DFT results

a free-standing (111) film of 5 cation layers cut from polar orthorhombic (Pca21) Hf0.5Zr0.5O2, polar axis c, Hf and Zr in alternate planes, with 3 H2O taken up on each face and 1 × (H⁺ taken off on the positive face and H⁺ added on the negative face) per 45 Å² cell by LDA on r2SCAN+rVV10 geometries (remark: not checked against measurements; sensitive to the arrangement of H) => electron potential energy in vacuum outside the positive polar surface minus that outside the negative one 0.87 eV
the transition state of the gas-phase reaction Si(CH3)3(N(CH3)2) + Si(OH)(CH3)(OSiH3)2 → Si(CH3)(OSiH3)2(OSi(CH3)3) + HN(CH3)2, singlet path; second reactant: a molecular model of a silanol beside a methyl; surface modeled: a low-k organosilicate by ωB97X-D3(BJ) => imaginary-mode wavenumber (magnitude) 107 1/cm, Hirshfeld charge of the first reactant fragment 0.37 e
the gas-phase dissociative electron attachment e⁻ + InMe(OAc) → InMe⁻ + OAc by ωB97M-V//ωB97X-D3(BJ) (remark: not checked against measurements) => thermochemical threshold at 0 K 2.85 eV
the reaction Mo(N(CH3)2)2* + H* → Mo(N(CH3)2)* + HN(CH3)2* on Mo(111) by harmonic transition-state theory on optB88-vdW//rev-vdW-DF2 (remark: the same calculation in rev-vdW-DF2 missed its lab check on barriers; a lower minimum lies just before the saddle) => base-10 logarithm of the per-site forward rate constant in s⁻¹ at 200 °C and unit coverages -1.4, base-10 logarithm of the per-site forward rate constant in s⁻¹ at 300 °C and unit coverages 1.3, base-10 logarithm of the per-site forward rate constant in s⁻¹ at 400 °C and unit coverages 3.2